## niobium(III) nitride (NbN) (P-6m2, no. 187), vacancy-assisted Pt migration, Nb-site species + V_Nb pair, chemical-potential range cut off by elemental precipitation or spontaneous vacancies, stability against other compounds not imposed
optB86b-vdW on r2SCAN geometries results
remark: the same calculation in r2SCAN missed its lab check; diffusion in real samples may be far faster
activation energy of diffusion with equilibrium vacancies, Nb-rich: 5.92 eV
activation energy of diffusion with equilibrium vacancies, N-rich: 3.25 eV

## bare monoclinic ZrO2(-111), surface Zr atom (bonded to 6 O, and to F of the adsorbate; 1.2 Å below the adsorbate-free surface's top heavy atom) beside intact adsorbed CF4, coverage 0.75 per nm²
HSE06 ΔSCF on r2SCAN+rVV10 geometries results
remark: its lab check passed, but had no case like this; less sure for a transition metal in a compound
Zr 3d5/2 relative binding energy (substrate line set to zero): 0.22 eV

## amorphous In-Ga oxide (In:Ga = 1:2), O atom (bonded to 2 In and 2 Ga; 2.40 Å from the defect) at an O vacancy with one H 2.7 Å away (charge -1; as H on metal; the missing O was bonded to 1 In and 2 Ga; the metals nearest to the vacant site are Ga at 0.8 Å, In at 2.3 Å, Ga at 2.8 Å, Ga at 3.2 Å and Ga at 3.5 Å)
r2SCAN meta-GGA results
remark: not checked against measurements; a learned potential made the glass; metals trap two of the electrons, and in HSE06 such forms are almost never as stable as charge +1; without the cell's charged background, about 0.2 eV higher per unit of positive charge; with the core hole its sign may differ
initial-state O 1s core-level shift (CLS) from the mean O binding energy in the defect-free film: 0.24 eV
initial-state ΔBE(O 1s) vs. the same atom without the defect: -0.46 eV

## 4H-carborundum, Cl(C)-V(Si) pair, on a hexagonal Si lattice site and a quasi-cubic C lattice site, total spin moment 1 μB in the +2 charge state and 2 μB in the +1 charge state
r2SCAN meta-GGA results
remark: the spin is unsure; may be a broken-symmetry spin state; such values missed their lab check
Franck–Condon shift dFC in charge state +2, from the geometry of charge state +1: 0.25 eV
Huang–Rhys factor in charge state +2, starting from the geometry of charge state +1: 3.9
accepting-mode phonon energy ħΩ for charge state +2, along the +2/+1 configuration coordinate: 52 meV
Franck–Condon shift dFC in charge state +1, from the geometry of charge state +2: 0.25 eV
Huang–Rhys factor in charge state +1, starting from the geometry of charge state +2: 3.9
accepting-mode phonon energy ħΩ for charge state +1, along the +2/+1 configuration coordinate: 52 meV

## Mg_Ru in a-Ru80P20, mean across local environments, one per site
RPBE on r2SCAN geometries results
remark: not checked against measurements; a learned potential made the glass; sites were chosen for an easy hop of the host's atom
binding energy with an adjacent ruthenium vacancy, positive when binding is favorable: 0.38 eV

## H3PO4-promoted aqueous-phase hydrolysis of the Si-N linkage in the SiF3-NHSi(CH3)3 cluster representing SiCN, associative pathway, 3 additional explicit waters, etchant concentration 1 mol/L
r2SCAN-D4/SMD//B3LYP-D4 results
remark: this method missed its lab check
ΔG(separated reactants → reactant complex) at 25 °C: 21.9 kJ/mol
relative Gibbs energy of TS1 (Si-O formation, 25 °C, separated reactants taken as zero): 32.1 kJ/mol
free energy of intermediate 1 (adduct) at 25 °C with respect to the separated reactants: 19.2 kJ/mol
TS2 free energy referenced to the free reactants (H-transfer step, T = 25 °C): 13.1 kJ/mol
G(INT2, adduct) − G(separated reactants) at 25 °C: -22.0 kJ/mol
ΔG(TS3, Si–O formation) vs. separated reactants at 25 °C: -2.6 kJ/mol

## amorphous In-Ga-Zn-O (In:Ga:Zn = 10:1:1), In atom (bonded to 6 O and 1 H; to 6 O without the defect; 1.96 Å from the defect) at interstitial H (charge -1; as H on metal; nearest metals In at 1.7 Å, In at 2.0 Å, In at 3.1 Å, In at 3.5 Å and Ga at 3.7 Å)
HSE06 on r2SCAN geometries results
remark: such values missed their lab check, which had only other elements; a learned potential made the glass; usually not the lowest form at this charge
¹¹⁵In nuclear quadrupole coupling constant (C_Q): 148 MHz

## reaction Hf(CH3O)(MeCp)* → Hf(MeCp)* + CH3O* on Hf/N-terminated HfN(100)
rev-vdW-DF2 results
remark: this method puts whole depositions too far uphill
reaction energy E_rxn, non-interacting separate adsorbates: 1.10 eV

## divanadium nitride (V2N) (P-31m, no. 162), vacancy-assisted Mg migration, on the V sublattice, in a pair with one V vacancy
r2SCAN meta-GGA results
remark: not checked against measurements; activation energies built on it missed their lab check
barrier to migration parallel to the (001) plane: 2.74 eV
upper bound on the migration barrier for three-dimensional diffusion: 2.76 eV
E_saddle,max (solute hops) − E_min (solute–vacancy pair): 1.46 eV

## breakdown of CCHCC already adsorbed on iridium (100) into CHC* and C2*
harmonic transition-state theory on optB88-vdW//rev-vdW-DF2 results
remark: the same calculation in rev-vdW-DF2 missed its lab check on barriers
decadic logarithm of the forward rate coefficient in s⁻¹ at 200 °C: -1.3
decadic logarithm of the forward rate coefficient in s⁻¹ at 300 °C: 1.3
decadic logarithm of the forward rate coefficient in s⁻¹ at 400 °C: 3.2
log10(k_rev/s⁻¹) at 300 °C, per site at unit coverages: 1.3

## bare NiAl(110), ordered monolayer of the amine C10H6F17N (R-NH2 → RNH2*, R = 1H,1H,2H,2H-perfluorodecyl)
r2SCAN+rVV10 on rev-vdW-DF2 geometries results
remark: not checked against measurements; a small difference, which magnifies errors
reaction energy ΔEr per molecule inserted into the monolayer (from 2.47 to 2.89 molecules/nm², negative if downhill): -2.0 eV
reaction energy ΔEr per molecule inserted into the monolayer (from 2.89 to 3.46 molecules/nm², negative if downhill): -1.2 eV

## hafnium zirconate (HfZrO4) (Pc, no. 7), Sr(Hf)-Ti(Hf) pair, polar orthorhombic phase, Hf and Zr in alternate (001) planes, charge -2, atom: O with 1 Ti at 1.79 Å, 1 Zr at 2.20 Å and 1 Sr at 2.45 Å, 1.8 Å from the defect
PBEsol ΔSCF on r2SCAN geometries results
remark: such values missed their lab check
O 1s XPS chemical shift vs. the equivalent site in the defect-free crystal: -0.37 eV
O 1s core-level shift with respect to the site-averaged pristine bulk value: -0.60 eV

## outward F diffusion at stepped Rh(211), 1.4 F atoms/nm², from the lowest-energy site at a depth of 2.15–4.3 Å to the lowest-energy site within 2.15 Å below the surface
r2SCAN+rVV10 on rescaled rev-vdW-DF2 geometries results
remark: not checked against measurements; the slab may have a lower magnetic state; metastable, as a structure with a displaced host atom lies lower; the saddle leads to a state with a displaced host atom; not the effective barrier, as the route passes a lower minimum that would trap the atom
transition-state energy relative to the initial state, excluding zero-point energy: 0.22 eV

## β-Ga2O3:P (C2/m) with [P] = 3.2×10²¹ cm⁻³ (8.33% of the Ga sites), ordered array of neutral impurities, 4 nearest-neighbor O, pure host's r2SCAN lattice, local symmetry Cs, spin-orbit coupling neglected
HSE06 on r2SCAN geometries results
remark: not checked against measurements; another form is close in energy, and other methods may prefer it
calculated Eg between filled and empty bands (doped supercell, sampled k-points): 2.395 eV

## bare α-Al2O3(1-102) slab, etch step *Al + *OH + HF(g) → *Al-F + H2O(g) (HF turning OH into H2O; once the site has reacted with 1 HF), computational cell spanning 1.22 nm² in the surface plane
r2SCAN+rVV10 results
remark: not checked against measurements; a better way to the gas may need less
E_des of the gaseous product: 2.56 eV

## pristine bixbyite-type In2O3(111), surface In atom (bonded to 5 O, and to Cl of the adsorbate; 1.3 Å below the adsorbate-free surface's top heavy atom) beside intact adsorbed MoO2Cl2, adsorption density 0.56 nm⁻²
r2SCAN on r2SCAN+rVV10 geometries results
remark: at best metastable, as a reacted form is lower
ground-state Bader charge of In: 1.90 e
final-state Bader charge of In, including the core-hole charge: 2.32 e

## bare Mo(110) slab, C atom (in C8H20N2Si; bonded to 2 H, N and C; C-N 1.46 Å, C-C 1.52 Å; one of 2 alike) of reacted SiH2(NEt2)2 (split into C8H21N2Si (on Mo) and H (on Mo)), adsorption density 0.65 nm⁻²
r2SCAN+rVV10 results
remark: other products may be lower
min. C-H bond distance: 1.09 Å
longest C–H bond length: 1.10 Å
vertical offset Δz from the highest non-H atom of the pre-adsorption surface: 3.9 Å

## cubic gallium monoarsenide, Ir(i) defect, charge +2, spin 1/2, about Cs symmetry, nucleus: As with 1 Ir at 2.44 Å and 3 Ga at 2.48 Å, 2.44 Å from the atom with the most spin
DD-PBE0 on HSE06 geometries results
remark: the isotropic part lacks core polarization
⁷⁵As isotropic hyperfine coupling constant a_iso: 106 MHz
axial hyperfine interaction parameter b for ⁷⁵As (where A∥ = a + 2b): 39.8 MHz

## RuCl4 adsorbed on Ru(0001) precovered with 7.9 CO per nm², 1.02 nm² cell
r2SCAN+rVV10//rev-vdW-DF2 results
remark: the same calculation in rev-vdW-DF2 missed its lab check on clean surfaces; it may split as it lands; may be bound too weakly, as this method favours another spin
adsorption energy difference from the bare surface (positive if weaker): 2.11 eV

## HBr(ad) → Br(ad) + H(ad) on the Si-terminated tetragonal MoSi2(112) slab pre-dosed with 6.5 Br per nm², 1.24 nm² of surface per periodic cell
rev-vdW-DF2 results
remark: this method missed its lab check on clean surfaces' barriers; the surface itself rearranges; the layer has a lower arrangement that the search missed
energy barrier for the surface reaction from the adsorbed initial state: 0.36 eV

## single Pt atom adsorbed on the H-passivated Si(100)-2×1 surface with one H per dimer atom, surface reaction allowed
GGA-PBEsol results
remark: the same calculation in r2SCAN+rVV10 missed its lab check; an atom lies within the surface; it reacts with the surface, and a lower structure may well be missing; the program warned about an electronic state
binding energy relative to the free atom (positive = bound): 5.96 eV

## TiBr4 adsorbed on Al-terminated γ-TiAl(110) precovered with 6.6 C2H5 per nm², 1.37 nm² of surface per periodic cell
rev-vdW-DF2 results
remark: the surface itself rearranges; the program warned about an electronic state; may include a further rebuilding of the surface
adsorbate net charge from Bader charge analysis: -0.17 e
adsorption-induced work function change: 0.59 eV
highest harmonic vibrational frequency of the adsorbate: 378 cm⁻¹

## gaseous Cu(PF3), name: (trifluorophosphine)copper
binary-encounter-Bethe (BEB) theory on G0W0 levels//ωB97X-D3(BJ) results
remark: not checked against measurements
total electron impact ionisation cross-section at 50 eV: 9.06 Å²
total electron impact ionisation cross-section at 70 eV: 10.1 Å²
total electron impact ionisation cross-section at 100 eV: 10.5 Å²
total electron impact ionisation cross-section at 200 eV: 9.53 Å²
total electron impact ionisation cross-section at 500 eV: 6.51 Å²
total electron impact ionisation cross-section at 1000 eV: 4.25 Å²

## intermediate in the formation of W(NH2)3Cl3 and HCl from W(NH2)2Cl4 and NH3 by vapor-phase protonolysis, S = 0, reacting bonds present: only the original H-N and the newly formed W-N
ωB97X-D3(BJ) results
relative entropy at 298 K and 1 bar (vs. separated reactants): -138.3 J/(mol K)
Hirshfeld charge of the first reactant fragment: -0.23 e

## amorphous HfO2/amorphous SiO2 stack sandwiched between TiN(001) electrodes with 1.7 additional oxygen atoms/nm², O atom (bonded to 2 Hf at 2.05 to 2.14 Å and 1 Ti at 2.06 Å; 2.8 Å from the defect's centre; 2.1 Å into the amorphous HfO2 from the electrode's outer plane) at an N vacancy (in the electrode's outer plane against the amorphous HfO2) in a stack
r2SCAN meta-GGA results
remark: one small model of the interface; the stack has a lower, rebuilt form
ground-state Bader charge of O: -1.34 e
number of screening electrons drawn onto the core-hole atom in states within roughly 1 eV of the Fermi energy: -0.01

## gaseous Ir(acac)(cod), name: (acetylacetonato)(1,5-cyclooctadiene)iridium
binary-encounter-Bethe (BEB) theory on G0W0 levels//ωB97X-D3(BJ) results
remark: not checked against measurements
total electron impact ionisation cross-section at 8 eV: 0.298 Å²
total electron impact ionisation cross-section at 10 eV: 1.95 Å²
total electron impact ionisation cross-section at 12 eV: 4.41 Å²
total electron impact ionisation cross-section at 15 eV: 9.60 Å²
total electron impact ionisation cross-section at 20 eV: 19.6 Å²
total electron impact ionisation cross-section at 30 eV: 33.8 Å²

## amorphous In-Zn mixed oxide with a molar In-to-Zn ratio of 5:1, O atom (neighbours In at 2.05 Å (which has 5 O), In at 2.06 Å (5 O), In at 2.13 Å (6 O)), defect-free, melt-quenched sample 3, broadened by 1 eV, energy scale aligned to the experimental peak of ZnO
LAK with a full core hole on r2SCAN geometries results
remark: not checked against measurements; a learned potential made the glass
O K-edge σ_abs at peak 1 of 3: 0.91 Mb
maximum cross-section σ_max of O K-edge absorption peak 2 of 3: 0.70 Mb
O K-edge absorption cross section at the 3rd of 3 peaks: 0.57 Mb

## monoclinic hafnium(IV) oxide (P21/c, no. 14), Os(Hf) defect, charge -2, atom: O with 3 Hf at 2.06 to 2.11 Å, 2.9 Å from the defect
r2SCAN meta-GGA results
ground-state Bader charge of O: -1.30 e
shift in the QTAIM atomic charge of O from its value in the defect-free crystal: 0.05 e

## interstitial H in amorphous In-Si oxide (In:Si = 5:1), 155-atom sample no. 4, Fermi level at the conduction band minimum, against ½H2
r2SCAN meta-GGA results
remark: a learned potential made the glass; the activation energy is too high, to judge by measurements on In-Ga-Zn oxides
E_form,min + E_mig (long-range), charge +1: -0.04 eV

## clean InP(110), reaction CBr4(g) → CBr3* + Br* (dissociative adsorption; CBr3 goes to the P atom and Br to the In atom) at two top atoms that face each other across a trough (bare In and bare P), 1.47 nm² cell
HSE06-D3(BJ)//r2SCAN+rVV10 results
remark: not checked against measurements
reactant adsorption energy (negative if bound): -0.86 eV
reaction energy for the lowest-energy site found, from separated reactants to product: -2.36 eV

## the gas-phase ligand exchange AlH(CH3)2 + Si(CH3)3(N(CH3)2) → AlH(N(CH3)2)(CH3) + Si(CH3)4
PBE0-D3(BJ)//ωB97X-D3(BJ) results
remark: not checked against measurements
activation enthalpy ΔH‡ at 298 K for the singlet pathway from isolated reactants: 51.0 kJ/mol

## free-standing wurtzite (P6_3mc) AlN(10-10) slab with 6 cation layers, 3x2 cell, bare film, La-doped at 1 Al sites, cell area 92 Å², dopants at the surface cation sites
r2SCAN+rVV10 results
remark: this method missed its lab check
E_seg vs. slab center (negative favors segregation): -4.327 eV per La